{"formula": "CaPd4Ga2", "sg": "P42/mnm", "xc": "DFT (r2SCAN)", "mean Bader effective charge Q_B of Ca [e]": 1.43, "mean Bader effective charge Q_B of Pd [e]": -0.53, "mean Bader effective charge Q_B of Ga [e]": 0.33}
{"formula": "Sc4IrAu2Zn", "sg": "R-3m", "xc": "DFT (r2SCAN)", "mean Bader effective charge Q_B of Sc [e]": 1.61, "mean Bader effective charge Q_B of Ir [e]": -2.15, "mean Bader effective charge Q_B of Au [e]": -1.77, "mean Bader effective charge Q_B of Zn [e]": -0.74}
{"formula": "Ra3ZnGe2O8", "sg": "P-3m1", "xc": "DFT (r2SCAN)", "mean Bader effective charge Q_B of Ra [e]": 1.64, "mean Bader effective charge Q_B of Zn [e]": 1.42, "mean Bader effective charge Q_B of Ge [e]": 2.35, "mean Bader effective charge Q_B of O [e]": -1.38}
{"formula": "Ba2IrAuC", "sg": "P4/mmm", "xc": "DFT (r2SCAN)", "mean Bader effective charge Q_B of Ba [e]": 1.33, "mean Bader effective charge Q_B of Ir [e]": -0.54, "mean Bader effective charge Q_B of Au [e]": -0.97, "mean Bader effective charge Q_B of C [e]": -1.16}
{"formula": "K2LiBe2F7", "sg": "P-421m", "xc": "DFT (r2SCAN)", "mean Bader effective charge Q_B of K [e]": 0.90, "mean Bader effective charge Q_B of Li [e]": 0.92, "mean Bader effective charge Q_B of Be [e]": 1.78, "mean Bader effective charge Q_B of F [e]": -0.90}
{"formula": "C10H18N2O7Zn", "sg": "P-1", "xc": "r2SCAN+rVV10", "mean Bader effective charge Q_B of N [e]": -1.18, "mean Bader effective charge Q_B of H [e]": 0.34, "mean Bader effective charge Q_B of Zn [e]": 1.28, "mean Bader effective charge Q_B of C [e]": 0.40, "mean Bader effective charge Q_B of O [e]": -1.27}
{"formula": "Ba2Sr5Ca2", "sg": "C2/m", "xc": "DFT (r2SCAN)", "mean Bader effective charge Q_B of Ba [e]": 0.46, "mean Bader effective charge Q_B of Sr [e]": 0.03, "mean Bader effective charge Q_B of Ca [e]": -0.53}
{"formula": "YScCmSbO7", "sg": "Imma", "xc": "DFT (r2SCAN)", "mean Bader effective charge Q_B of Y [e]": 2.27, "mean Bader effective charge Q_B of Sc [e]": 2.13, "Bader partial charge averaged over Cm sites [e]": 2.15, "mean Bader effective charge Q_B of Sb [e]": 3.08, "mean Bader effective charge Q_B of O [e]": -1.38}